Simulation summary

Within RPBE//r²SCAN+rVV10, the reaction Al(CH3)3(g) + NH2* → NH(Al(CH3)2)* + CH4(g) (exchange with a surface group; the two bonds swap partners) at a surface In atom on H-passivated InN(0001), except at the reaction site (0.75 ML H coverage, H on an adjacent In, 1.30 nm² surface cell) (remark: not checked against measurements; other bonds change too; the surface rearranged as it relaxed) is found to have an activation energy relative to the initial point of the path of 1.72 eV, an E_TS relative to separated reactants of 0.79 eV and a reverse reaction barrier relative to the adsorbed product state of 1.28 eV. The reaction Ge-H* + Si2H6 → Ge-SiH2(SiH3)* + H2 on Si0.5Ge0.5(100)-(2×1) with the dangling bond of each dimer atom saturated by one H (surface cell area 1.22 nm²) was studied in ωB97M-V//r²SCAN+rVV10 (remark: r2SCAN+rVV10 missed its lab check on barriers; one random arrangement of the alloy), where its activation barrier relative to the adsorbed state equals 2.28 eV and its E_TS relative to the separated reactants equals 1.78 eV. Within rev-vdW-DF2//r²SCAN+rVV10, the reaction SiCl4(g) → SiCl3* + Cl* (dissociative adsorption) at the two atoms of one dimer (bare Si and bare Si) on silicon (001)-2x1 passivated with chlorine except at the sites involved (cell area 2.36 nm²) (remark: r2SCAN+rVV10 missed its lab check on barriers) is found to have an activation energy E_a measured from the adsorbed state of 0.53 eV, a TS energy relative to isolated reactants of -0.01 eV, a reverse barrier of 1.97 eV and an overall energy barrier (largest rise from any state to a subsequent one) of 0.53 eV. The reaction [C11H19O2]* + MoCl5 → Cl* + [C11H19O2]MoCl4 at a full inhibitor layer of 2,2,6,6-tetramethyl-3,5-heptanedione (enol) (bound by Hthd + NH2* → C11H19O2* + NH3; 1.7 per nm²) on amorphous Si3N4 with 4.3×10¹⁴ cm⁻² NH2 and 4.3×10¹⁴ cm⁻² NH (surface cell area 1.16 nm²) was studied in optB88-vdW//r²SCAN+rVV10 (remark: not checked against measurements; a structure isn't fully relaxed; from a constrained structure, not a true saddle; its edge-sharing tetrahedra may be unusually reactive; its electronic state is in doubt; one patch of a glass that a learned potential made; the slab has a lower form), where its activation barrier relative to the adsorbed state equals 5.29 eV.